At the DFT-PBE level, neutral antisite W on the Ti sublattice (W_{Ti}) in TiWC2 (R-3m, rhombohedral) (28-atom supercell) shows a density of states within about 0.4 eV of the Fermi level of 0.357 states/eV per atom.
According to WC, PtCoMo2Si8 (P2/m, monoclinic) has a density of states within about 0.4 eV of the Fermi level of 0.336 states/eV per atom.
According to WC, MoReS4 (P-1) has a density of states within about 0.4 eV of the Fermi level of 0.414 states/eV per atom.
According to LAK, Ir3RuSi8 (Cmmm, orthorhombic) has a density of states within about 0.4 eV of the Fermi level of 0.394 states/eV per atom.
According to DFT-PBE, Ba3Au2 (R-3) has a density of states within about 0.4 eV of the Fermi level of 0.783 states/eV per atom.
At the DFT (r2SCAN) level, a neutral N monovacancy (V_{N}) (next to 6 Ti) in Ti4ZrN5 (C2/m, monoclinic) (30-atom supercell) shows a density of states within about 0.4 eV of the Fermi level of 0.422 states/eV per atom.
According to optB88-vdW, Sn substituting for Si (next to 4 Co) in Co2NiSi6 (C2/m) (1 in 24) has a density of states within about 0.4 eV of the Fermi level of 0.246 states/eV per atom.
According to DFT (LDA), Zn replacing Al (Zn_{Al}) (site 2 of 2) in Al4Cu15 (P4/mmm, tetragonal) (x_Zn = 25%) has a density of states within about 0.4 eV of the Fermi level of 0.292 states/eV per atom.
According to DFT (LDA), P replacing Si (P_{Si}) (site 5 of 5) in Sn3Si5 (P3m1, trigonal) (x_P = 20%) has a density of states within about 0.4 eV of the Fermi level of 0.240 states/eV per atom.
According to DFT (r2SCAN), a neutral N interstitial (N_{i}) in B20 NiSi (P2_13, cubic) (32-atom supercell) has a density of states within about 0.4 eV of the Fermi level of 0.308 states/eV per atom.
At the DFT (r2SCAN) level, a neutral Ta monovacancy (V_{Ta}) (site 2 of 2) in Nb4Ta2C3 (Cm, monoclinic) (27-atom supercell) shows a density of states within about 0.4 eV of the Fermi level of 0.425 states/eV per atom.
According to DFT-PBEsol, a 2D form of GaCuO2 has a density of states within about 0.4 eV of the Fermi level of 0.298 states/eV per atom.